Calculations on a single N-for-O substitution in amorphous-phase InGaZnO₄ (local environment of the original O: Ga–O 1.88 and 1.96 Å, Zn–O 2.08 Å, In–O 2.28 Å) with r²SCAN (remark: a learned potential made the glass; not checked against measurements, and a related check on crystals missed; a single hole may be bound too weakly; one site in one model; includes a lasting rearrangement of the glass) yield a (+1/0) CTL below the CBM of 0.24 eV and a (+1/0) CTL above the VBM of 1.25 eV.

With DD-RSH-CAM, we obtain for iron in an interstitial position in 3R-molybdenum(IV) sulfide (R3m) (remark: a lower state may be missing; may be too deep; less sure for a partly filled d or f shell; a less sure level; this method missed its lab check) a (+2/+1) CTL below the CBM of 0.47 eV.